YbPdBi (space group F-43m), (100)-oriented surface, half a layer of Pd termination above YbBi | r²SCAN+rVV10 | mean of the two principal surface stresses (tension positive) 0.5 N/m
TlCuSe (space group P4/nmm), (101)-oriented surface, Se termination above Cu | r²SCAN+rVV10 | mean of the two principal surface stresses (tension positive) 0.2 N/m
LaRh2Sn4 (space group Pnma), (101)-oriented surface, Sn termination above Sn, Sn and 2 La | r2SCAN | mean of the two principal surface stresses (tension positive) 2.1 N/m
ordered Sn0.5Ge0.5Te (space group R-3m), (10-11)-oriented surface, half a layer of Sn termination above Te | r²SCAN+rVV10 | mean of the two principal surface stresses (tension positive) -0.2 N/m
trirutile Al2TeO6, (101)-oriented surface, O termination above Al, O, O and Te | r2SCAN | mean of the two principal surface stresses (tension positive) -1.1 N/m
YScTe3 (space group P21/m), (10-2)-oriented surface, Te termination above Te and Sc | r²SCAN+rVV10 | mean of the two principal surface stresses (tension positive) 0.4 N/m
Y2MgFeC (space group P4/mmm), (110)-oriented surface, half a layer of Y termination above MgFeC | r2SCAN | mean of the two principal surface stresses (tension positive) 0.7 N/m
Ba3MgO (space group Pm-3m), (111) surface, ending in half a plane of O over Ba3Mg | r²SCAN+rVV10 | mean of the two principal surface stresses (tension positive) -0.4 N/m
Cs2U2O7 (space group C2/m), (010)-oriented surface, Cs2U2O7 termination above Cs2U2O7 | r2SCAN | mean of the two principal surface stresses (tension positive) 0.4 N/m
FePd2 (space group I4/mmm), (101)-oriented surface, half a layer of Fe termination above Pd | r2SCAN | mean of the two principal surface stresses (tension positive) 1.8 N/m
AlCr4Se8 (space group F-43m), (100)-oriented surface, 2 Se termination above Cr2Se2 | r2SCAN | mean of the two principal surface stresses (tension positive) 0.9 N/m
La5Si4 (space group P41212), (110)-oriented surface, half a layer of La termination above 2 Si | r2SCAN | mean of the two principal surface stresses (tension positive) 1.4 N/m
melilite-type Sr2MnGe2O7, (101)-oriented surface, O (out of GeO2) termination above Sr, O, GeO (out of GeO2) and O | r²SCAN+U | mean of the two principal surface stresses (tension positive) 0.3 N/m
ordered GeSe0.5S0.5 (space group Pmc21), (010)-oriented surface, Ge termination above S | r²SCAN+rVV10 | mean of the two principal surface stresses (tension positive) 0.4 N/m
Ba2CaTe3 (space group P-3m1), (10-12)-oriented surface, Ba2CaTe3 termination above Ba2CaTe3 | r²SCAN+rVV10 | mean of the two principal surface stresses (tension positive) 0.6 N/m
V2PdC (space group R-3m), (10-14)-oriented surface, V termination above PdC | r2SCAN | mean of the two principal surface stresses (tension positive) 2.6 N/m